Calculated properties

When the oxidation of the In–As bond in the InAs cluster model In(OH)2(H2O)-AsH2 by H2O2 in aqueous solution (stepwise oxidation mechanism, +1 explicit H2O, 1 M etchant) is calculated with ωB97M-V/C-PCM//B3LYP-D4 (remark: this method missed its lab check; probably too high, as this functional overestimates saddles with a long O-O bond; includes the metal's uptake of water; the metal may hold too few waters), the G(TS1) − G(separated reactants) for As–O formation and O–O scission at 25 °C is 118.1 kJ mol⁻¹.
We ran r²SCAN-D4/SMD//B3LYP-D4 on the aqueous-phase reaction of H2O with Si(OH)3-Si(SiH3)3 (Si cluster model) that breaks the Si-Si bond (associative mechanism, in pure water, 3 extra water molecules treated explicitly) (remark: this method missed its lab check; in ωB97M-V/SMD it lies below a neighboring minimum, so is no barrier from that side) and found that its relative Gibbs energy of TS1 (Si-O formation, 25 °C, separated reactants taken as zero) is 58.2 kJ mol⁻¹.
We ran LC-ωPBE-D3(BJ)/SMD//B3LYP-D4 on the Ge–Si oxidation reaction between HO2⁻ and the Ge(SiH3)(OH)2–SiH3 molecular cluster model of SiGe in aqueous solution (no extra waters treated explicitly, 1 molar etchant, oxidation in multiple steps) (remark: this method missed its lab check; with so few waters the separated reactants lie too high, so the etchant seems too reactive) and found that its relative Gibbs energy of TS1 (Si-O formation, 25 °C, separated reactants taken as zero) is 5.7 kJ mol⁻¹.
We ran ωB97M-V/C-PCM//B3LYP-D4 on Si-Br acid hydrolysis of Si(SiH3)3-Br with H3O⁺ (halogen-etched Si cluster model, aqueous) (associative pathway, 4 additional explicit waters, etchant concentration 1 mol/L) (remark: this method missed its lab check; no saddle was found, so a constrained structure stands in for it; probably too high, as the hydronium must stay beside the bond) and found that its relative Gibbs energy of TS1 (Si-O formation, 25 °C, separated reactants taken as zero) is 64.9 kJ mol⁻¹.
We ran ωB97M-V/C-PCM//B3LYP-D4 on the breaking of the Ge-Si bond in a cluster model of SiGe, Ge(SiH3)(OH)F-SiH3, on reaction with HF2⁻ in the aqueous phase (associative pathway, 3 additional explicit waters, etchant concentration 1 mol/L) (remark: this method missed its lab check; no saddle was found, so a constrained structure stands in for it) and found that its Gibbs activation energy ΔG‡ of TS1 measured from the separate reactants (2 H transfers with formation of the Ge-F bond, 25 °C) is 36.0 kJ mol⁻¹.
When GeH(OH)2-GeH3 as a germanium cluster model, Ge-Ge bond oxidized by H2O2(aq) with NH3(aq) (3 extra explicit H2O, preassociated etchant at 1 mol/L, multistep oxidation) is calculated with PBE0-D3(BJ)/SMD//B3LYP-D4 (remark: this method missed its lab check; in ωB97M-V/SMD it lies below a neighboring minimum, so is no barrier from that side), the relative Gibbs energy of TS1 (Ge-O bond forming and H transfer, 25 °C, separated reactants taken as zero) is 36.7 kJ mol⁻¹.
We ran r²SCAN-D4/SMD//B3LYP-D4 on the breaking of the In-O bond in a cluster model of In2O3, In(OH)F(H2O)-OIn(OH)2(H2O), on reaction with HF2⁻ in the aqueous phase (3 additional explicit water molecules, 1 M etchant, pathway in which the metal first binds the incoming group) (remark: this method missed its lab check; includes the metal's uptake of water; the metal may hold too few waters; forms with a further bridge, which can be much lower, were left out) and found that its relative Gibbs energy of TS1 (In-F formation, 25 °C, separated reactants taken as zero) is -59.1 kJ mol⁻¹, its ΔG for forming the first intermediate, with the bond unbroken and a new non-water ligand on the metal, from the separate reactants at 25 °C is -100.9 kJ mol⁻¹, its free energy of the second transition state (formation of the In–F bond) relative to the isolated reactants at 25 °C is -58.8 kJ mol⁻¹, its ΔG(IM2) relative to isolated reactants (bond unbroken, new metal-bound group other than H₂O, T = 25 °C) is -103.6 kJ mol⁻¹ and its ΔG(TS3, In–O cleavage) vs. separated reactants at 25 °C is -61.7 kJ mol⁻¹.
We ran r²SCAN-D4/SMD//B3LYP-D4 on the oxidative reaction of H2O2 with the Si–H bond of Si(GeH3)(SiH3)2–H (a molecular model of SiGe) in aqueous medium (extra explicit H2O: 3, etchant: 1 mol/L, reaction type: multistep oxidation) (remark: this method missed its lab check; in ωB97M-V/SMD it lies below a neighboring minimum, so is no barrier from that side) and found that its Gibbs activation energy ΔG‡ of TS1 measured from the separate reactants (2 H transfers with formation of the Si-O bond, 25 °C) is 85.7 kJ mol⁻¹.
When the cleavage of the Zn–O bond of the Zn(OH)(H2O)2–OSn(OH)3 cluster by HF in aqueous solution (model of In, Ga, Zn or Sn oxide, e.g. IGZO or ITO) (3 additional explicit water molecules, 1 M etchant, pathway in which the metal first binds the incoming group) is calculated with PBE0-D3(BJ)/SMD//B3LYP-D4 (remark: this method missed its lab check; includes the metal's uptake of water; the metal may hold too few waters; forms with a further bridge, which can be much lower, were left out), the relative Gibbs energy of TS1 (Zn-F formation, 25 °C, separated reactants taken as zero) is -86.9 kJ mol⁻¹ and the G(TS2) − G(separated reactants) for the Zn–O bond-breaking step at 25 °C is -65.0 kJ mol⁻¹.
When the reaction of H3PO4 with the SiF2O(SiH2O) ring (a cluster representing strained SiO2) in water that breaks the Si–O bond of SiF2-O (associative pathway, 3 additional explicit waters, etchant concentration 1 mol/L) is calculated with ωB97M-V/SMD//B3LYP-D4 (remark: this method missed its lab check; no saddle was found, so a constrained structure stands in for it), the relative Gibbs energy of TS1 (Si-O formation, 25 °C, separated reactants taken as zero) is 33.7 kJ mol⁻¹.
We ran ωB97M-V/C-PCM//B3LYP-D4 on the Si-O bond-breaking step in wet etching of Ti silicate by aqueous OH⁻ (cluster model Si(OH)3-OTi(OH)3) (associative pathway, 3 additional explicit waters, etchant concentration 1 mol/L) (remark: this method missed its lab check; includes the metal's uptake of water; the metal may hold too few waters; forms with a further bridge, which can be much lower, were left out) and found that its relative Gibbs energy of TS1 (Si-O bond forming and H transfer, 25 °C, separated reactants taken as zero) is -6.5 kJ mol⁻¹.